{"compound": "Ga2AlBP4", "space_group": "P3m1", "system": "P(Al)^0, cell size N_atoms = 32", "method": "hybrid DFT (HSE06)", "remark": "doubtful", "net spin moment of the cell [μB]": 0.500, "largest spin moment on one atom [μB]": 0.055}
{"compound": "Mn2FeCo", "space_group": "Pmm2", "system": "Cu substituting for Fe, 1 in 8", "method": "DFT (r2SCAN)", "density of states within about 0.4 eV of the Fermi level [states/eV per atom]": 1.135}
{"compound": "(100)-oriented VCo2NiSi5 surface", "space_group": "Imm2", "system": "slab thickness = 7.5 Å", "method": "DFT (LDA)", "density of states within about 0.2 eV of the Fermi level [states/eV per atom]": 0.405}
{"compound": "Pd5SnTeSe", "space_group": "Cmmm", "method": "MS-PBEl", "remark": "doubtful: it includes the strain energy of another functional's geometry", "energy of mixing from Pd5SnTe2 and Pd5SnSe2 in the I4/mmm structure [meV/atom]": -1.290}
{"compound": "Zr2Ti2VN5", "space_group": "I4mm", "method": "DFT-PBEsol", "volume [Å³/atom]": 10.3}
{"compound": "LaScAs2Te2", "space_group": "Pmn21", "method": "MACE-MPA-0 (machine-learned potential)", "transverse speed of sound in a polycrystal [km/s]": 2.179, "elastic Debye temperature [K]": 244.2}
{"compound": "ScFeAl5", "space_group": "P4/mmm", "method": "DFT (r2SCAN)", "lattice constant a [Å]": 4.119, "lattice constant c [Å]": 6.625}
{"compound": "low cristobalite (SiO2)", "system": "(101) facet, slab thickness = 4.1 Å", "method": "hybrid DFT (HSE06)", "remark": "doubtful", "calculated band gap [eV]": 7.28, "measured": "bulk SiO2 (quartz, P3121): band gap 9.0 eV (approximate)"}
{"compound": "(10-10)-oriented Rb2NaP surface", "space_group": "P63/mmc", "system": "slab thickness = 9.1 Å", "method": "hybrid DFT (HSE06)", "calculated band gap [eV]": 0.29}
{"compound": "Ag7AuAlGeSb", "space_group": "Cm", "method": "hybrid DFT (HSE06)", "energy of formation [eV/atom]": 0.01}
{"compound": "BaSn2Ge2", "space_group": "I4/mmm", "system": "Ge(Sn)^0, supercell size: 25 atoms, reference: pure elements", "method": "hybrid DFT (HSE06)", "remark": "doubtful: it includes the strain energy of another functional's geometry", "defect formation energy [eV]": 0.23}
{"compound": "Ge4C", "system": "(11-20) surface slab, approx. thickness: 7 Å, orientation: {110} (parent cubic basis), substitution: Si for outermost Ge", "method": "hybrid DFT (HSE06)", "calculated band gap [eV]": 0.00}
{"compound": "Pd4Cu3Ga2", "system": "(10-10) film, about 7 Å thick (on the ordered crystal's own axes), with Ag for the outermost Cu", "method": "HISS", "work function [eV]": 4.25}
{"compound": "Hf2Pt9Ga", "space_group": "P4/mmm", "method": "DFT (r2SCAN)", "lattice constant a [Å]": 3.982, "lattice constant c [Å]": 11.89}
{"compound": "Y3Pd2Al7", "space_group": "R-3m", "system": "Cd substituting for Pd, 1 in 8", "method": "r2SCAN+SOC", "density of states within about 0.4 eV of the Fermi level [states/eV per atom]": 0.434}
{"compound": "Zr2Zn3", "space_group": "Fdd2", "method": "PET-OMat-S (machine-learned potential)", "remark": "without LO-TO splitting", "top optical phonon [cm-1]": 241}
{"compound": "Mg3Y3RhCuZn", "space_group": "P3", "system": "La substituting for Y, 1 in 9", "method": "hybrid DFT (HSE06)", "substitution energy [eV]": 0.13}
{"compound": "LiFeC2O6", "space_group": "R-3", "method": "SOGGA", "remark": "not the ground state", "largest spin moment on one atom [μB]": 4.032}
{"compound": "(010)-oriented Fe2Nb2O7 surface", "space_group": "C2/m", "system": "slab thickness = 4.0 Å", "method": "hybrid DFT (HSE06)", "remark": "doubtful: this k-mesh is coarse for a metal", "ionization energy [eV]": 6.23}
{"compound": "(010)-oriented Ru3CuAl6 surface", "space_group": "Amm2", "system": "slab thickness = 8.7 Å", "method": "DFT (r2SCAN)", "density of states within about 0.2 eV of the Fermi level [states/eV per atom]": 0.385}
{"compound": "(100)-oriented ordered Si1.5Ge0.5C surface", "space_group": "Pmn21", "system": "slab thickness = 6.2 Å", "method": "DFT (LDA)", "remark": "doubtful: it includes the strain energy of another functional's geometry", "surface energy [J/m2]": 1.94}
{"compound": "CrSb3S8", "space_group": "R-3m", "method": "vdW-DF-C09", "volume [Å³/atom]": 22.0}
{"compound": "CaF2", "space_group": "Fm-3m", "system": "Ru substituting for Ca, 1 in 8", "method": "DFT (r2SCAN)", "remark": "doubtful: the run may have ended in a false, metastable or unconverged electronic or spin state", "mean distance from the doped site to its 8 nearest neighbours [Å]": 2.357}
{"compound": "Sc2Pd8Te", "space_group": "P4/mmm", "system": "P(Te), 1 out of 4", "method": "DFT (r2SCAN)", "lattice constant a [Å]": 4.031, "lattice constant c [Å]": 11.11, "mean distance from the doped site to its 8 nearest neighbours [Å]": 2.490, "change in volume per atom [%]": -1.832}